Task: estimate the DFT (PBEsol) result for orthorhombic Mg4O5Zn [Immm] (-3% biaxial strain in the (010) plane, other dimensions held).
Answer: energy relative to the unstrained cell 24.00 meV/atom and mean in-plane stress, positive in tension -14.43 GPa

Q: What does PET-MAD-S 1.6 (machine-learned potential) give for tetragonal AlGe2In [P4/mmm]?
A: The elastic constant C11 is 47.97 GPa, the elastic constant C12 is 61.24 GPa, the elastic constant C13 is 42.74 GPa, the elastic constant C33 is 49.52 GPa and the elastic constant C44 is 9.53 GPa.

Q: What does PET-OMat-S (machine-learned potential) give for tetragonal Al5CoNi4 [P4/mmm]?
A: The shear modulus (Hill average) is 74.19 GPa, the Young's modulus (Hill average) is 192.8 GPa, the elastic constant C11 is 208.8 GPa, the elastic constant C12 is 133.1 GPa, the elastic constant C13 is 138.9 GPa and the elastic constant C33 is 202.9 GPa.

Task: estimate the HSE06+BSE result for orthorhombic BaO3Sr2 [Immm].
Answer: binding energy of the lowest direct exciton 0.555 eV and refractive index at 589 nm with excitons 1.992

Task: estimate the DFT (PBEsol) result for monoclinic Al3As3BiIn [Pm].
Answer: lowest optical phonon at the zone centre (negative if imaginary) 35.16 cm⁻¹

Task: estimate the hybrid DFT (HSE06) result for rhombohedral Hf3S [R-3c] (on the lattice of Ti3S).
Answer: computed band gap 0.00 eV

Task: estimate the DFT (r2SCAN) result for trigonal HfN3TiV [P3m1].
Answer: volume 10.0 Å³ per atom

Task: estimate the DFT (LDA) result for tetragonal Al2Co3Nb [P4/mmm].
Answer: density of states within about 0.2 eV of the Fermi level 0.517 states/eV per atom, shear modulus (Hill average) 117.2 GPa, Young's modulus (Hill average) 298.5 GPa, elastic constant C11 365.1 GPa, elastic constant C12 134.4 GPa and elastic constant C13 159.0 GPa

Task: estimate the DFT (PBEsol) result for trigonal CdMg2Te6Zn3 [P3m1].
Answer: lowest optical phonon at the zone centre (negative if imaginary) 20.58 cm⁻¹

Q: What does PBE0 give for monoclinic BeCdSe2 [Cm] (-0.75% biaxial strain in the (010) plane)?
A: The computed smallest direct gap is 3.233 eV.

Task: estimate the r2SCAN+D3(BJ) result for trigonal S5TeZr3 [P3m1] (at 3 GPa).
Answer: lowest optical phonon at the zone centre (negative if imaginary) 31.83 cm⁻¹

Task: estimate the r2SCAN+D3(BJ)+SOC result for monoclinic Ga2In3P2Sb3 [C2].
Answer: computed smallest direct gap 0.508 eV

Q: What does DFT (PBEsol) give for orthorhombic AlMoSi [Fdd2] (on the lattice of TaAlSi)?
A: The electron-phonon coupling constant λ is 0.405 and the electrons' mean free path at 300 K is 3.917 nm.

Q: What does PET-MAD-S 1.6+D3(BJ) (machine-learned potential) give for orthorhombic AsBe4Na4P3 [Imm2]?
A: The formation energy is -0.58 eV per atom.

Task: estimate the DFT (PBEsol) result for tetragonal GaMgPt2 [P4/mmm].
Answer: lowest optical phonon at the zone centre (negative if imaginary) 79.31 cm⁻¹, resistivity from phonons at 300 K (in the basal plane) 5.962 μΩ cm, resistivity from phonons at 300 K (along c) 2.930 μΩ cm, electron-phonon coupling constant λ 0.208 and electrons' mean free path at 300 K 30.20 nm

Q: What does DFT (PBEsol) give for monoclinic Ag4HfSTe3 [Cm]?
A: The computed band gap is 1.19 eV.

Q: What does DFT (r2SCAN) give for trigonal Ge4SiSn [P3m1]?
A: The volume is 24.2 Å³ per atom.

Q: What does SevenNet-0 (machine-learned potential) give for tetragonal CaLi2Sr3 [P4/mmm] (remark: without LO-TO splitting)?
A: The highest zone-center phonon is 177 cm⁻¹.

Task: estimate the MACE-MPA-0 (machine-learned potential) result for cubic AgAu4Zr [F-43m].
Answer: volume 19.1 Å³ per atom

Q: What does DFT (r2SCAN) give for ilmenite-type GeMgO3 (-3% uniaxial strain along [0001], other dimensions held)?
A: The mean distance to the nearest neighbour is 1.881 Å, the shortest distance from O to its first shell of neighbours is 1.852 Å and the longest distance from O to its first shell of neighbours is 2.137 Å.

Task: estimate the r2SCAN+SOC result for rhombohedral N6Nb2Ta3Ti [R32].
Answer: density of states within about 0.4 eV of the Fermi level 0.275 states/eV per atom

Q: What does AM05 give for tetragonal AlSc2Zn [P4/mmm] (+1% biaxial strain in the (110) plane)?
A: The computed band gap is 0.00 eV.

Task: estimate the CHGNet 0.3.0 (machine-learned potential) result for rhombohedral B3Mo [R-3m].
Answer: volume 9.3 Å³ per atom

Q: What does DFT (r2SCAN) give for cubic Al4ScTi [F-43m]?
A: The volume is 16.9 Å³ per atom.